Q: What does optB88-vdW//r2SCAN+rVV10 give for the reaction MoCl5 → MoCl4* + Cl* at a full inhibitor layer of benzenethiol (bound by PhSH → C6H5* + S* + ½ H2; 2.0 per nm²), less one molecule per cell, on bare Mo(110) surface (1.54 nm² cell) (remark: not checked against measurements; other bonds change too)?
A: The reaction energy (from the separated reactants to the adsorbed products) is -6.51 eV.

Task: estimate the rev-vdW-DF2//r2SCAN+rVV10 result for the etch step *RuCl2 + *Cl → RuCl3(g) (the Ru is an adatom, and takes Cl from the terrace) on Ru(0001) whose terrace holds 4.0 Cl atoms per nm² (1.01 nm² cell) (remark: not checked against measurements; other bonds change too; the open-shell product is less sure).
Answer: reaction energy (to the separated products) 5.89 eV and desorption energy of the gaseous product 5.49 eV

Q: What does HSE06-D3(BJ)//r2SCAN+rVV10 with a ωB97M-V cluster correction give for the etch step (*O)3Si(CH3) + HF(g) → (*O)3SiF + CH4(g) (HF replacing CH3) on amorphous SiO2 slab with 4.1 Si-bound CH3 groups per nm² of surface (at the Si that starts bonded to O at 1.61, O at 1.64, O at 1.66 and C at 1.84 Å, whose 1.84 Å bond breaks, 1.45 nm² cell) (remark: not checked against measurements; may include the release of crowding strain; one patch of a glass that a learned potential made; one site of one small amorphous model)?
A: The reaction energy (from the separated reactants to the separated products) is -1.61 eV, the reaction energy (from the separated reactants to the adsorbed products, before desorption) is -1.73 eV and the desorption energy of the gaseous product is 0.12 eV.

Task: estimate the r2SCAN+rVV10//rev-vdW-DF2 result for *CCHCHCHCCHCH2CO → *CCHCHCHCCCH2CO + *H over Rh(211) (remark: not checked against measurements; the slab's lower magnetic state isn't used).
Answer: reaction energy (each species adsorbed separately) -0.23 eV